trigonal Tl₂SnTeO₆ (P3̄1c) was studied in r²SCAN+rVV10, where its electron density of states mass equals 3.6 m_e, its effective density of conduction states at 300 K equals 1.7e+20 per cm³, its distance to the next conduction band equals 0.22 eV, its hole mass equals 0.76 m_e, its hole density of states mass equals 0.75 m_e and its effective density of valence states at 300 K equals 1.6e+19 per cm³.
Within r²SCAN, rhombohedral La₂IrAl₃ (R3̄m) is found to have a calculated band gap with spin-orbit coupling of 0.00 eV.
Within r²SCAN, CaLa3Ga4 (P4/mmm) is found to have a states at the Fermi level per eV per atom of its element (Ca 3d) of 0.36, a states at the Fermi level per eV per atom of its element (La 5d) of 0.83, a states at the Fermi level per eV per atom of its element (La 4f) of 0.11, a states at the Fermi level per eV per atom of its element (Ga 4s) of 0.036 and a states at the Fermi level per eV per atom of its element (Ga 4p) of 0.44.
Within r²SCAN, Sr3CaAg2 (C2/m) is found to have a volume of 39 Å³/atom.
Within r²SCAN+rVV10, orthorhombic BaBi₂S₄ (Cmcm) is found to have a shear modulus of 25.3 GPa, a Young's modulus of 66.5 GPa, a Poisson ratio of 0.32, a density of 5.96 g/cm³, a hydrostatic bulk modulus of 60.4 GPa and a universal anisotropy index of 0.78.
Within r²SCAN, RaZnP2O7 (P-1) is found to have a mean Bader charge (Ra) of 1.75 e, a mean Bader charge (Zn) of 1.43 e, a mean Bader charge (P) of 3.87 e and a mean Bader charge (O) of -1.56 e.
Within r²SCAN+rVV10, monoclinic K₂PbNpSe₄ (P2/m) is found to have an electron density of states mass of 13 m_e, an effective density of conduction states at 300 K of 1.2e+21 per cm³, a distance to the next conduction band of its spin of 0.01 eV, a hole mass of 0.88 m_e, a hole density of states mass of 1.1 m_e and an effective density of valence states at 300 K of 2.9e+19 per cm³.
Within r²SCAN+U, orthorhombic BaNi₂In₈O₁₅ (Cmc2₁) is found to have a volume of 13 Å³/atom.